LaLiCu2Ni2 in P-3m1, +1% (10-10) biaxial strain by PET-MAD-S 1.6 (machine-learned potential) → energy relative to the unstrained cell 0.867 meV/atom, mean in-plane stress, positive in tension 0.928 GPa
Si2GeSn in Pmm2, +4.5% biaxial strain in the (001) plane, other dimensions held by DFT (r2SCAN) → energy relative to the unstrained cell 45.70 meV/atom, mean in-plane stress, positive in tension 6.213 GPa
AuAgPd2In2 in P3m1, +3% (0001) biaxial strain by DFT-PBEsol (remark: doubtful) → energy relative to the unstrained cell 23.82 meV/atom
Al5PAs4 in R-3m, +1.2% uniaxial strain along [0001] by GFN1-xTB (tight binding) → energy relative to the unstrained cell 0.640 meV/atom, uniaxial stress, positive in tension 0.746 GPa
ThCr2Si2-type BaCu2S2, uniaxial [110] strain of +1.5%, laterally clamped by DFT-PBEsol → energy relative to the unstrained cell 1.284 meV/atom, uniaxial stress, positive in tension 1.588 GPa
RuNiAl2 in P4/mmm, +2% (100) biaxial strain by PET-OMat-S (machine-learned potential) → energy relative to the unstrained cell 10.71 meV/atom, mean in-plane stress, positive in tension 6.443 GPa
chalcopyrite silver aluminum sulfide, -2% (100) biaxial strain by DFT (r2SCAN) → energy relative to the unstrained cell 3.718 meV/atom, mean in-plane stress, positive in tension -1.388 GPa
In2Ti2O7 in C2/m, +2% (001) biaxial strain by SevenNet-l3i5 (machine-learned potential) → energy relative to the unstrained cell 5.935 meV/atom, mean in-plane stress, positive in tension 3.297 GPa
ordered GeS1.5Te0.5, 2D sheet, both in-plane lattice constants changed by -1.6% by DFT-PBEsol (remark: doubtful) → energy relative to the unstrained cell 6.691 meV/atom
Cs4PtO4 in C2/m, +3% biaxial strain in the (001) plane by SevenNet-0 (machine-learned potential) → energy relative to the unstrained cell 6.864 meV/atom, mean in-plane stress, positive in tension 1.293 GPa
InSb (indium antimonide) in Cmcm, -1% (010) biaxial strain by PET-MAD-S 1.6 (machine-learned potential) → energy relative to the unstrained cell 1.117 meV/atom, mean in-plane stress, positive in tension -0.713 GPa
PdInF6 in P-1, -2.4% strain applied along the [100] axis by DFT-PBEsol → energy relative to the unstrained cell 1.139 meV/atom, uniaxial stress, positive in tension -0.488 GPa
FeIr3Ga2 in P4/mmm, +2% biaxial strain in (110), no Poisson relaxation by SevenNet-0 (machine-learned potential) → energy relative to the unstrained cell 17.04 meV/atom, mean in-plane stress, positive in tension 9.089 GPa
LaSn2BiO6 in R-3, +1.5% uniaxial strain along [11-20] by DFT-PBEsol → energy relative to the unstrained cell 0.577 meV/atom, uniaxial stress, positive in tension 0.880 GPa
BC2V6 in R-3, +1% biaxial strain in (0001), no Poisson relaxation by DFT (r2SCAN) (remark: doubtful) → energy relative to the unstrained cell 3.753 meV/atom
CdHg3Zn3Te7 in R3m, -1.2% (0001) biaxial strain by DFT-PBEsol → energy relative to the unstrained cell 2.440 meV/atom, mean in-plane stress, positive in tension -0.983 GPa